Formula	Symmetry	measured	Method	Remark	Result
Li₂BeS₂	Ibam, No. 72	-	DFT-HSE06	-	calculated minimum direct energy gap 5.03 eV
Ba3VO5	P4/ncc	-	DFT-HSE06	-	calculated minimum direct energy gap 2.52 eV
TlIn₄O₅(OH)Cl₄	Cmc2₁, No. 36	-	optB86b-vdW	-	calculated minimum direct energy gap 1.37 eV
SrInBS₄	I222, No. 23	-	HSEsol	-	calculated minimum direct energy gap 3.51 eV; calculated Eg (with SOC) 3.46 eV; theoretical density 3.65 g/cm3; ΔE vs. competing phases 86 meV atom⁻¹
TlYSe2	I4/mcm	TlYSe2 (monoclinic): density 6.34 g/cm³ (X-ray)	HSE06+D3	-	calculated minimum direct energy gap 1.64 eV; calculated Eg (with SOC) 1.03 eV; theoretical density 6.85 g/cm3; ΔE vs. competing phases 262 meV atom⁻¹
Y₂CuPaO₆	R-3m, No. 166	-	DFT-HSE06	-	calculated minimum direct energy gap 3.53 eV; calculated Eg (with SOC) 3.26 eV
Mg₇V₈O₁₅	Immm, No. 71	-	DFT-HSE06	-	calculated minimum direct energy gap 2.87 eV
Pr₂ScNbO₇	Imma, No. 74	-	DFT-HSE06	4f levels left out	calculated minimum direct energy gap 4.22 eV
KAsF₆	R-3, No. 148	-	DFT-r2SCAN	-	calculated minimum direct energy gap 6.35 eV
SrSnN₂	I-42d, No. 122	-	DFT-HSE06	-	calculated minimum direct energy gap 2.18 eV
CaMgAl₂Si₂N₆	Pc, No. 7	-	DFT-HSE06	-	calculated minimum direct energy gap 5.34 eV
ZnSiN₂	I-42d, No. 122	-	DFT-HSE06	-	calculated minimum direct energy gap 4.77 eV; theoretical density 4.92 g/cm3; ΔE vs. competing phases 10 meV atom⁻¹
Bi4Ge5RuO18	P1	-	r²SCANh	-	calculated minimum direct energy gap 2.36 eV; theoretical density 6.39 g/cm3
SiC	Pbam, No. 55	SiC (3C, F-43m): smallest direct gap 6.0 eV (298 K)	DFT-HSE06	-	calculated minimum direct energy gap 3.74 eV
ordered In₀.₅Ga₀.₅As	F-43m, No. 216	In0.5Ga0.5As (alloy, F-43m): band gap 0.75 eV, band gap 0.81 eV	DFT-HSE06	-	calculated minimum direct energy gap 0.50 eV; calculated Eg (with SOC) 0.37 eV
Be₂GeSiN₄	I-4, No. 82	-	DFT-HSE06	-	calculated minimum direct energy gap 4.83 eV; calculated Eg (with SOC) 4.70 eV